Q: What does BLYP give for ZrTi2N3 in I4/mmm?
A: The average DOS within approximately ±0.2 eV of the Fermi level is 0.422 states/eV per atom.

Q: What does DFT-PBEsol give for ZrMnPd6 in P4/mmm (constrained to the TaMnPd6 lattice)?
A: The average DOS within approximately ±0.2 eV of the Fermi level is 0.570 states/eV per atom, the spin polarization around the Fermi energy is 4.38 %, the modulus of rigidity (Hill average) is 78.81 GPa, the Young's modulus (Voigt–Reuss–Hill average) is 210.2 GPa, the C11 is 338.4 GPa and the C12 is 107.6 GPa.

Task: estimate the DFT (r2SCAN) result for Nb4Ge3 in I4/mmm (constrained to the Nb4Sn3 lattice).
Answer: average DOS within approximately ±0.2 eV of the Fermi level 0.727 states/eV per atom

Q: What does LAK give for Hf2ZrN2 in R3m (at 10 GPa)?
A: The average DOS within approximately ±0.2 eV of the Fermi level is 0.265 states/eV per atom.

Q: What does DFT (r2SCAN) give for TiPd2Cu4 in C2/m?
A: The average DOS within approximately ±0.2 eV of the Fermi level is 0.389 states/eV per atom.

Q: What does DFT (LDA) give for NiCuAl in Imma?
A: The average DOS within approximately ±0.2 eV of the Fermi level is 0.492 states/eV per atom.

Q: What does PBEsol+SOC give for Ag6Cu in R-3?
A: The average DOS within approximately ±0.2 eV of the Fermi level is 0.271 states/eV per atom.

Q: What does DFT (r2SCAN) give for Ba2Ru4As3P in Amm2?
A: The average DOS within approximately ±0.2 eV of the Fermi level is 0.347 states/eV per atom, the modulus of rigidity (Hill average) is 44.02 GPa, the Young's modulus (Voigt–Reuss–Hill average) is 113.0 GPa, the Poisson's ratio (Hill) is 0.284, the speed of sound (longitudinal, polycrystalline) is 4.454 km s⁻¹ and the aggregate shear-wave velocity V_S is 2.447 km s⁻¹.

Task: estimate the rVV10 result for ZrNi2Si2 in I4/mmm ((001) in-plane biaxial strain of +2%).
Answer: average DOS within approximately ±0.2 eV of the Fermi level 0.531 states/eV per atom

Task: estimate the LDA+U result for TbYIn2Al4 in P4/mmm.
Answer: average DOS within approximately ±0.2 eV of the Fermi level 0.410 states/eV per atom, spin polarization around the Fermi energy -4.47 % and largest atomic spin magnetic moment 5.968 μB

Q: What does DFT (LDA) give for SrP6 in Pm-3m?
A: The average DOS within approximately ±0.2 eV of the Fermi level is 0.418 states/eV per atom.

Task: estimate the WC result for WPd2Ag in P4/mmm (16 GPa).
Answer: average DOS within approximately ±0.2 eV of the Fermi level 0.928 states/eV per atom and ⟨v_F⟩ 3.755 10⁵ m/s